trigonal AlGaNP (P3m1), (11-20) face, 7.0 Å film by DFT-r2SCAN -> EA 4.08 eV